crystal, space group, functional, theoretical band gap [eV]
RhBe3, Pmmn, DFT-PBEsol, 0.00
BiGeSBr3, P3m1, DFT-HSE06, 2.39